Simulation summary

SrLaCu2As2 (space group P-3m1) by PET-OMat-S (machine-learned potential) → elastic stiffness constant C44 42.29 GPa, Poisson's ratio from the Hill-averaged bulk and shear moduli 0.229, longitudinal sound speed in the polycrystalline material 4.536 km s⁻¹, polycrystalline transverse sound velocity 2.689 km s⁻¹, elastic Debye temperature θ_D 315.5 K
trigonal Cd2HgS2Te (space group P3m1, #156) by DFT-PBEsol → elastic stiffness constant C44 12.36 GPa, Poisson's ratio from the Hill-averaged bulk and shear moduli 0.369, longitudinal sound speed in the polycrystalline material 3.409 km s⁻¹, polycrystalline transverse sound velocity 1.553 km s⁻¹, elastic Debye temperature θ_D 172.0 K
tetragonal Pt3ZnGa2 (space group P4/mmm, #123) by PET-OMat-S (machine-learned potential) → elastic stiffness constant C44 35.40 GPa, Poisson's ratio from the Hill-averaged bulk and shear moduli 0.412
tetragonal RbKAgNbO4 (space group I-4, #82) by DFT-PBEsol → elastic stiffness constant C44 11.28 GPa, highest Γ-point phonon frequency of the simulation cell 798.5 cm⁻¹, Poisson's ratio from the Hill-averaged bulk and shear moduli 0.409, longitudinal sound speed in the polycrystalline material 3.720 km s⁻¹, polycrystalline transverse sound velocity 1.458 km s⁻¹, elastic Debye temperature θ_D 182.1 K
tetragonal Au3AgNi2 (space group P4/mmm, #123) by EAM (force field) → elastic stiffness constant C44 57.39 GPa, Poisson's ratio from the Hill-averaged bulk and shear moduli 0.379, longitudinal sound speed in the polycrystalline material 3.549 km s⁻¹, polycrystalline transverse sound velocity 1.568 km s⁻¹, elastic Debye temperature θ_D 213.7 K
La3Si2N3O4 (space group I-4m2) by MACE-MPA-0 (machine-learned potential) → elastic stiffness constant C44 119.3 GPa, Poisson's ratio from the Hill-averaged bulk and shear moduli 0.261, longitudinal sound speed in the polycrystalline material 6.821 km s⁻¹, polycrystalline transverse sound velocity 3.882 km s⁻¹, elastic Debye temperature θ_D 560.5 K
SrMgAu2Ga2 (space group P-3m1) by PET-OMAD-S (machine-learned potential) → elastic stiffness constant C44 25.02 GPa, Poisson's ratio from the Hill-averaged bulk and shear moduli 0.289, longitudinal sound speed in the polycrystalline material 3.529 km s⁻¹, polycrystalline transverse sound velocity 1.921 km s⁻¹, elastic Debye temperature θ_D 231.8 K
hexagonal IrPd (space group P-6m2, #187) by PET-OMat-S (machine-learned potential) → elastic stiffness constant C44 49.08 GPa, Poisson's ratio from the Hill-averaged bulk and shear moduli 0.353, longitudinal sound speed in the polycrystalline material 4.530 km s⁻¹, polycrystalline transverse sound velocity 2.160 km s⁻¹, elastic Debye temperature θ_D 294.3 K